{"formula": "ordered PbS0.25Se0.25Te0.5", "sg": "No. 2", "case": "neutral Se-on-Pb antisite defect (SePb) (next to 1 S, 2 Se and 3 Te), pure-element reservoirs, 32-atom supercell", "xc": "PET-OMAD-S (machine-learned potential)", "formation energy [eV]": 1.87}
{"formula": "AlBNP", "sg": "P3m1", "case": "neutral B vacancy, 36-atom cell, from the pure elements", "xc": "PBE+D3", "remark": "doubtful: it includes the strain energy of another functional's geometry", "formation energy [eV]": 3.20}
{"formula": "MnPd", "sg": "No. 221", "case": "neutral Pd vacancy (VPd), supercell of 32 atoms, under manganese-rich conditions", "xc": "DFT-LDA", "formation energy [eV]": 1.94}
{"formula": "Mg5ZnO6", "sg": "Cm", "case": "neutral Li interstitial, 36-atom cell, from the pure elements", "xc": "DFT (r2SCAN)", "remark": "doubtful: it includes the strain energy of another functional's geometry", "formation energy [eV]": 2.12}
{"formula": "TaMo2CrN4", "sg": "No. 156", "case": "neutral Ta-on-Cr antisite defect (TaCr), pure-element reservoirs, 32-atom supercell", "xc": "DFT (PBEsol)", "remark": "doubtful", "formation energy [eV]": -0.94}
{"formula": "GaP", "sg": "R-3m", "case": "neutral Ga vacancy, 28-atom cell, Ga-rich", "xc": "AM05", "remark": "doubtful: it includes the strain energy of another functional's geometry", "formation energy [eV]": 2.70}
{"formula": "ordered Sn0.5Si0.5C", "sg": "No. 156", "case": "neutral Sn-on-Si antisite defect (SnSi) (site 3 of 3), pure-element reservoirs, 36-atom supercell", "xc": "DFT-LDA", "remark": "doubtful: it includes the strain energy of another functional's geometry", "formation energy [eV]": 1.57}
{"formula": "NiO", "sg": "No. 166", "case": "neutral Ni vacancy (VNi), supercell of 28 atoms, under oxygen-rich conditions", "xc": "DFT (PBEsol)", "remark": "doubtful", "formation energy [eV]": -1.45}
{"formula": "ordered Hf0.2Zr0.8N", "sg": "No. 12", "case": "neutral Zr vacancy (VZr) (site 1 of 2), pure-element reservoirs, 30-atom supercell", "xc": "vdW-DF-cx", "remark": "doubtful: it includes the strain energy of another functional's geometry", "formation energy [eV]": 3.20}
{"formula": "TiMoN2", "sg": "No. 194", "case": "neutral Mo vacancy (VMo), pure-element reservoirs, 32-atom supercell", "xc": "MACE-MPA-0 (machine-learned potential)", "formation energy [eV]": 1.66}
{"formula": "Y2InN3", "sg": "No. 139", "case": "neutral interstitial Li atom (Li_i), pure-element reservoirs, 30-atom supercell", "xc": "DFT (PBEsol)", "remark": "doubtful", "formation energy [eV]": 1.97}
{"formula": "kesterite Cu2ZnSnS4", "case": "neutral Zn vacancy (VZn), pure-element reservoirs, 32-atom supercell", "xc": "SevenNet-l3i5 (machine-learned potential)", "formation energy [eV]": 2.08}
{"formula": "ordered Zn0.5Hg0.5Se0.5Te0.5", "sg": "No. 160", "case": "neutral Te-on-Se antisite defect (TeSe), pure-element reservoirs, 28-atom supercell", "xc": "PET-OMAD-S+D3(BJ) (machine-learned potential)", "formation energy [eV]": 0.21}
{"formula": "MgTa2O6", "sg": "Pmn21", "case": "neutral Mg vacancy, 36-atom cell, from the pure elements", "xc": "DFT (PBEsol)", "formation energy [eV]": 8.11}
{"formula": "ordered InSb0.75As0.25", "sg": "No. 215", "case": "neutral interstitial H atom (H_i), pure-element reservoirs, 32-atom supercell", "xc": "DFT (PBE)", "remark": "doubtful", "formation energy [eV]": 0.78}
{"formula": "ordered Ga0.5Al0.5N", "sg": "No. 156", "case": "neutral N vacancy (VN) (site 6 of 6), pure-element reservoirs, 48-atom supercell", "xc": "DFT (r2SCAN)", "formation energy [eV]": 4.39}
{"formula": "trigonal Se", "case": "neutral interstitial H atom (H_i), pure-element reservoirs, 27-atom supercell", "xc": "DFT-LDA", "remark": "doubtful: it includes the strain energy of another functional's geometry", "formation energy [eV]": 0.43}
{"formula": "TaWMo4P6", "sg": "No. 25", "case": "neutral P vacancy (VP) (site 3 of 4), pure-element reservoirs, 24-atom supercell", "xc": "vdW-DF-cx", "remark": "doubtful: it includes the strain energy of another functional's geometry", "formation energy [eV]": 3.51}
{"formula": "W3Ge2Si4", "sg": "No. 42", "case": "neutral Ge-on-W antisite defect (GeW) (next to 2 Ge and 8 Si), pure-element reservoirs, 27-atom supercell", "xc": "DFT (PBE)", "formation energy [eV]": 4.33}
{"formula": "RuPtCu2Al8", "sg": "No. 21", "case": "neutral Al vacancy (VAl) (next to 11 Al, 2 Cu, 1 Pt and 1 Ru), pure-element reservoirs, 36-atom supercell", "xc": "DFT (PBEsol)", "formation energy [eV]": 1.71}
{"formula": "Zn2SnSiO6", "sg": "R3", "case": "neutral Si interstitial, 40-atom cell, from the pure elements", "xc": "DFT (PBE)", "remark": "doubtful", "formation energy [eV]": 3.25}
{"formula": "ordered ZrSe0.5Te1.5", "sg": "No. 156", "case": "neutral Se vacancy (VSe), pure-element reservoirs, 24-atom supercell", "xc": "PET-MAD-S 1.6 (machine-learned potential)", "remark": "doubtful: it includes the strain energy of another functional's geometry", "formation energy [eV]": 3.54}
{"formula": "In5AlSb6", "sg": "No. 25", "case": "neutral In vacancy (VIn) (site 3 of 3), pure-element reservoirs, 24-atom supercell", "xc": "MACE-MPA-0 (machine-learned potential)", "formation energy [eV]": 1.30}
{"formula": "ordered Ge1.5Si1.5N4", "sg": "No. 166", "case": "neutral Ge-on-Si antisite defect (GeSi) (4-fold site), pure-element reservoirs, 28-atom supercell", "xc": "DFT (PBE)", "formation energy [eV]": 1.88}
{"formula": "Sc5Al2N7", "sg": "C2/m", "case": "neutral Sc vacancy (site 2 of 3), 42-atom cell, from the pure elements", "xc": "vdW-DF-cx", "remark": "doubtful: it includes the strain energy of another functional's geometry", "formation energy [eV]": 9.41}
{"formula": "Ge4STe3", "sg": "Cm", "case": "neutral Ge-on-S antisite, 32-atom cell, from the pure elements", "xc": "PET-MAD-S 1.6 (machine-learned potential)", "formation energy [eV]": 1.43}
{"formula": "RuCuAg", "sg": "No. 107", "case": "neutral interstitial C atom (C_i), pure-element reservoirs, 27-atom supercell", "xc": "PET-OMat-S (machine-learned potential)", "formation energy [eV]": 3.47}
{"formula": "TaWMo2S8", "sg": "Pmm2", "case": "neutral W-on-S antisite (next to 1 Mo and 2 W), 24-atom cell, from the pure elements", "xc": "r2SCAN+rVV10", "formation energy [eV]": 5.14}
{"formula": "matlockite-type BaFCl", "sg": "P4/nmm", "case": "neutral Cl vacancy, 24-atom cell, from the pure elements", "xc": "DFT (PBE)", "formation energy [eV]": 4.47}
{"formula": "ordered Mg0.5Zn0.5O", "sg": "No. 156", "case": "neutral O vacancy (VO) (site 5 of 6), pure-element reservoirs, 36-atom supercell", "xc": "DFT (PBEsol)", "formation energy [eV]": 5.43}
{"formula": "ordered In0.5Ga0.5AlO3", "sg": "No. 8", "case": "neutral Al vacancy (VAl) (6-fold site), pure-element reservoirs, 30-atom supercell", "xc": "MACE-MPA-0 (machine-learned potential)", "formation energy [eV]": 11.88}
{"formula": "ZrPtGe2", "sg": "Pmn21", "case": "neutral Pt vacancy, 32-atom cell, from the pure elements", "xc": "PET-OMAD-S (machine-learned potential)", "formation energy [eV]": 1.71}